DFT results

## Li₆La₂C₂SeS (Cm)
RPBE results
remark: doubtful: it includes the strain energy of another functional's geometry
ΔE_mix vs. P3m1 Li₃LaCS and P3m1 Li₃LaCSe: 2.564 meV atom⁻¹